Calculated properties

Crystal & Space group & Case & Functional & Remark & Result \\
\hline
amorphous InGaZnO4 of low density (4.75 g/cm³) & - & O atom (bonded to 3 Ga; 2.68 Å from the defect) at interstitial H (charge -1; as H on metal; nearest metals Ga at 1.6 Å, In at 2.3 Å, Zn at 2.7 Å, Ga at 3.0 Å and Ga at 3.0 Å) & HSE06 on r²SCAN geometries & such values missed their lab check; a learned potential made the glass; usually not the lowest form at this charge; includes a lasting rearrangement of the glass & nuclear quadrupole coupling constant C_Q of ¹⁷O 3.17 MHz \\
amorphous InZnO_x (In/Zn = 1/1) & - & In atom (neighbours O at 2.07, 2.09, 2.10 and 2.23 Å; H at 1.95 Å; nearest metal In at 3.11 Å; 1.95 Å from the defect) at interstitial H (charge -1; as H on metal; nearest metals In at 2.0 Å, In at 2.0 Å, Zn at 2.8 Å, In at 2.9 Å and In at 3.8 Å) & r²SCAN ΔSCF & not checked against measurements; a learned potential made the glass; usually not the lowest form at this charge; without the cell's charged background, about 0.2 eV higher per unit of positive charge & In 3d core-level shift (CLS) from the mean In binding energy in the pristine film -0.06 eV \\
calcium–strontium neutral-atom pair in isolation & - & for the lowest-energy unrestricted determinant found & scalar-relativistic LDA & unlike r2SCAN's & net number of unpaired electrons at 0.9 Å 2; net number of unpaired electrons at 1.2 Å 2; net number of unpaired electrons at 3 Å 2 \\
amorphous oxide with a metal composition of In:Ga:Zn = 1:3:6 & - & O atom (bonded to 2 In and 2 Zn; 2.82 Å from the defect) at interstitial H (charge +1; as a hydroxyl; nearest metals Zn at 2.4 Å, Zn at 2.5 Å, Zn at 2.6 Å, Zn at 2.8 Å and Zn at 2.9 Å) & LAK on r²SCAN geometries & such values missed their lab check; a learned potential made the glass; includes a lasting rearrangement of the glass & nuclear quadrupole coupling constant C_Q of ¹⁷O 2.63 MHz \\
clean NiSi(010) (Pnma setting, b the shortest axis) & - & S atom (in OS; bonded to O, and to Si and Ni of the surface) of reacted SOCl2 (split into OS (on Ni and Si) and 2 × Cl (on Si)), θ = 0.89 nm⁻² & PBEsol ΔSCF on r²SCAN+rVV10 geometries & its lab check passed, but had no case like this; the thin slab distorts; the surface is metastable, as it has a lower form; other products may be lower & S 2p3/2 core-level binding energy (CLBE, Fermi-level reference, aligned to one measured peak) 162.85 eV \\
tetragonal GeO2 & - & Ti_{Ge} center & DD-RSH-CAM & - & minimum Ti–O interatomic distance in charge state -1 2.00 Å; off-center displacement of Ti (charge state -1) 0.00 Å \\
bare AlN(10-10) & - & C atom (bonded to 2 C and N) of intact adsorbed aniline, coverage 1.08 per nm² & r²SCAN+rVV10 & - & shortest C–C bond 1.39 Å; C-C bond length (max) 1.40 Å; d(C–N) 1.43 Å; height relative to the topmost heavy atom of the surface before adsorption 2.4 Å \\
quartz (SiO2) & P3221, No. 154 & (C_{Si} + V_{O}) complex, charge +2, atom: C with 3 O at 1.27 to 1.29 Å, part of the defect & r2SCAN & - & ground-state Bader charge of C 2.40 e \\
rutile-type TaO2 & - & r²SCAN geometry & LAK + Boltzmann transport with a constant mean free path & the same calculation in r2SCAN missed its lab check; the lattice has imaginary phonons at 295 K in one or more functionals; so anisotropic that a polycrystal's value can lie far from the mean & apparent carrier concentration from the magnitude of the mean Hall coefficient at 295 K 1.71 ×10²² cm⁻³; μ_H(295 K) per nm of mean free path 2.86 cm2/V·s \\
polar orthorhombic (Pca21) Hf0.5Zr0.5O2 with Si on 6.25% of the cation sites & - & polar-phase (001) in-plane lattice, ε_∥ = 0%, this phase in its lowest-energy epitaxial orientation, single quasirandom Hf15Zr15Si2O64 supercell & r²SCAN+rVV10 & - & average volume per cation 33.44 Å^3; average biaxial film stress σ_f (compressive negative) -0.8 GPa \\
reaction Si2H6* → 2 SiH3* on Si-terminated CoSi2(111) precovered with 16.1 Si per nm² & - & slab area 1.12 × 10⁻¹⁴ cm² per cell & RPBE//rev-vdW-DF2 & the reactant is unbound in this method, so this means little & forward activation barrier from the adsorbed reactant 1.28 eV \\
a shorted capacitor of polar (Pca21) Hf0.5Zr0.5O2 (001) between W-ended WN(0001) electrodes & - & 8 cation planes thick, ordered alloy, NiAs-type WN strained to fit the film, abrupt single-domain model, polarization counted from cubic fluorite & HSE06 band edges on the r²SCAN+rVV10 line-up & this method missed its lab check; the electrode is strained by up to 7.2% & Φ_n (P pointing away from the interface) 2.57 eV; electron barrier height for polarization directed toward the interface 2.52 eV; Φ_p (P pointing away from the interface) 3.22 eV; hole Schottky barrier height with polarization pointing toward the interface 3.27 eV \\
freestanding (011)-oriented HfO2 thin film 8 cation layers thick, cut from the ferroelectric orthorhombic Pca2_1 phase & - & polar axis along c, 4 H2O adsorbed on each surface and 1 H⁺ transferred from the positive to the negative surface per 37 Å² cell & r²SCAN+rVV10 & not checked against measurements & ECoN in cation layer 1 (numbered from the positive face of the polarization) 6.4; ECoN in cation layer 2 (numbered from the positive face of the polarization) 6.9; ECoN in cation layer 3 (numbered from the positive face of the polarization) 6.8; ECoN in cation layer 4 (numbered from the positive face of the polarization) 6.8; ECoN in cation layer 5 (numbered from the positive face of the polarization) 6.8; ECoN in cation layer 6 (numbered from the positive face of the polarization) 6.8 \\
Cu monomer on Ru(0001) with a quarter of the first-layer atoms replaced by Bi & - & - & transition-state theory on PBEsol & not checked against measurements; the clean slab's structure differs between functionals; the added element's arrangement is assumed; the prefactor is assumed, and may be tenfold off & per-path rate constant for adatom exchange with a surface atom at 25 °C 0.077 s⁻¹; per-path rate constant for adatom exchange with a surface atom at 100 °C 44 s⁻¹; per-path rate constant for adatom exchange with a surface atom at 250 °C 63000 s⁻¹; per-path rate constant for adatom exchange with a surface atom at 400 °C 3.5e+06 s⁻¹ \\
BaMg4Ge3 & P4/mmm, No. 123 & r²SCAN geometry & r²SCAN+SOC & its Fermi surface is small, so slight doping could change this greatly & ρ₀λ product along a (constant mean free path approximation) 164 ×10⁻¹⁶ Ω m²; (ρ₀λ)_c, constant mean free path 196 ×10⁻¹⁶ Ω m²; resistivity-mean free path product ρλ in the constant-λ approximation (from the orientationally averaged conductivity) 173 ×10⁻¹⁶ Ω m² \\
amorphous In-Zn oxide (In:Zn = 2:1) & - & In atom (bonded to 6 O at 2.07 to 2.27 Å), defect-free, quenched sample 1 & r2SCAN & such values missed their lab check, which had only other elements; a learned potential made the glass & nuclear quadrupole interaction constant C_Q(¹¹⁵In) -121 MHz; quadrupolar asymmetry 0.86 \\
bare (110) face of molybdenum & - & reaction EtSH → C2H5S* + H* (by C-H scission; EtSH = ethanethiol), 1.12 nm² of surface per supercell & RPBE//r²SCAN+rVV10 & r2SCAN+rVV10 missed its lab check on barriers & reaction barrier from the adsorbed state 0.93 eV; ΔE‡ relative to the separated reactants 0.06 eV \\
Ti(CH3)2(ads) → Ti(CH3)(ads) + CH3(ads) on Al3Ti(110) with Al termination & - & - & rev-vdW-DF2 & - & transition-state Ti–C bond length for the bond being broken 3.77 Å; imaginary frequency of the transition state (magnitude, rigid slab) 29 cm^-1; net Bader charge of the adsorbate at the transition state -0.86 e; ΔZPE‡ (forward) -0.02 eV \\
Si(001)-(2×1)-H surface & - & reaction AsH3(g) + H* → AsH2* + H2(g) (exchange with a surface group; the two bonds swap partners) at a surface Ge atom next to Ge, slab model with a 2.36 nm² lateral cell & ωB97M-V//r²SCAN+rVV10 & not checked against measurements & energy barrier measured from the adsorbed state 2.36 eV; ΔE_TS with reactants at infinite separation as reference 2.12 eV; reverse reaction barrier relative to the adsorbed product state 2.63 eV; effective energy barrier including the desorption step (largest climb from any state to any later state) 2.36 eV \\
gas-phase reaction GaH2(nPr) → GaH + C3H8 & - & - & PBE0-D3(BJ) & not checked against measurements & one-step activation enthalpy at 298 K 215.3 kJ/mol; single-step entropy of activation, ΔS‡, at 298 K and 1 bar -11 J/(mol K) \\
bare Cu(111) & - & reaction RuO4 → RuO3* + O* at a full inhibitor layer of 1,3-dimethylimidazol-2-ylidene (bound by IMe → C5H7N2* + ½ H2; 3.4 per nm²), less one molecule per cell,, 1.48 nm² cell, gas at 10 Pa & transition-state theory on r²SCAN+rVV10 & not checked against measurements; the inhibitors move aside, over an unknown barrier; the product can fall back, so it assumes a further step that takes 1 s; with estimated vibrations & log10 of the site-normalized net reaction rate in s⁻¹ at 150 °C, with competing channels neglected -4.5; log10 of the site-normalized net reaction rate in s⁻¹ at 250 °C, with competing channels neglected -3.5; log10 of the site-normalized net reaction rate in s⁻¹ at 350 °C, with competing channels neglected -2.8 \\
gas-phase reaction e + Co(CO)2(NO)(N2) → N2⁺ + Co(CO)2(NO) + 2e & - & - & PBE0-D3(BJ)//ωB97X-D3(BJ) & not checked against measurements & thermochemical threshold at 0 K 16.30 eV \\
symmetric [1-10] tilt grain boundary on the (112) plane of C11b MoSi2 containing Mn in place of Mo & - & segregant areal density 2.44 nm^-2 & PBEsol + Landauer transport & the same calculation in r2SCAN missed its lab check on pure metals' clean boundaries; what a magnetic solute adds depends strongly on the functional; the functionals differ on the solute's moment; may not be converged; sensitive to the cell, as the crystal has few channels & additional specific resistance due to the solute 8 fΩ m²; specific resistance (resistance × area) 21.7 fΩ m²; mean electron reflectivity 75.8 %; area-normalized Landauer conductance 0.03496 ×10¹⁵ S/m² \\
MgAl2O4 spinel & Fd-3m & Ge on Al's site & HSE06 & the host's gap may be too narrow; this method missed its lab check & E(+/−) - E_VBM 5.49 eV; E_CBM - E(+/−) 1.69 eV \\
Ru in place of one N atom 4.3 Å below the TiN(100) surface & - & - & r²SCAN+rVV10 on rescaled rev-vdW-DF2 geometries & the same calculation in rev-vdW-DF2 missed its lab check on pure metals & substitution energy (Ru taken from solid Ru, N returned to gaseous NH3 minus 3/2 H2) 7.73 eV \\
migration of the N atom deeper into NiSi2 at its Si-terminated (111) surface & - & 2.0 N nm⁻², initial state: lowest-energy site ≤ 2.58 Å deep, final state: lowest-energy site 2.58–5.16 Å deep & RPBE + harmonic transition-state theory on rescaled rev-vdW-DF2 geometries and vibrations & not checked against measurements; a whole plane shifted sideways, so it may depend on the slab's size & log10 k (k in s⁻¹) at 200 °C 6.3; log10 k (k in s⁻¹) at 300 °C 7.5; log10 k (k in s⁻¹) at 400 °C 8.3 \\
the gas-phase reaction Al(OiPr)3 → AlH(OiPr)2 + Me2CO & - & - & ωB97M(2)//PBE0-D3(BJ) & not checked against measurements; the saddle lies below the separated products & one-step activation enthalpy at 298 K 147.6 kJ/mol \\
gas-phase reaction BMe2(NEt2) → BMe2 + NEt2 & - & - & ωB97M-V//PBE0-D3(BJ) & not checked against measurements & bond dissociation enthalpy at 298 K 517.3 kJ/mol; reaction Gibbs free energy at 298 K and 1 bar 457 kJ/mol; reaction Gibbs free energy at 500 K and 1 bar 416 kJ/mol; reaction Gibbs free energy at 700 K and 1 bar 374 kJ/mol \\
anatase TiO2 with 1 Lu for Ti and 1 Ta for Ti in 8 formula units & - & lowest arrangement found, stress-free, space group P-4, the ideal anatase cell's axes a ≤ b, single domain at 0 K and fixed strain & LDA & the same calculation in r2SCAN+rVV10 missed its lab check; functionals disagree on whether it's polar & b-axis large-signal dielectric constant κ for a ±1 MV/cm field swing 86.9; ΔP_b from 0 to 1 MV/cm (E ∥ b) 7.61 μC/cm2; energy storage density at 1 MV/cm along b 2.97 J/cm³ \\
otherwise Br-saturated Si(001)(2×1) & - & reaction Si2H6(g) → Si2H5* + H* (dissociative adsorption) at the two atoms of one dimer (bare Si and bare Si), slab model with a 2.36 nm² lateral cell & HSE06-D3(BJ)//r²SCAN+rVV10 with a CCSD(T) cluster correction & not checked against measurements & E_ads before reaction (negative = bound) -0.64 eV; energy of reaction, from isolated reactants to product -2.48 eV \\
gas-phase silylation reaction SiCl4 + SiHCl3 → Si2Cl6 + HCl & - & - & ωB97M-V//ωB97X-D3(BJ) & - & Eckart tunneling correction factor for the highest transition state at 100 °C 2.3; Eckart tunneling correction factor for the highest transition state at 200 °C 1.6; Eckart tunneling correction factor for the highest transition state at 300 °C 1.4; Eckart tunneling correction factor for the highest transition state at 400 °C 1.3 \\
hafnium–bismuth neutral-atom pair in isolation & - & for the lowest-energy unrestricted determinant found & scalar-relativistic r²SCAN & - & net number of unpaired electrons at 0.45 Å 1; net number of unpaired electrons at 0.5 Å 1; net number of unpaired electrons at 0.6 Å 1; net number of unpaired electrons at 0.7 Å 1; net number of unpaired electrons at 0.8 Å 1; net number of unpaired electrons at 0.9 Å 1 \\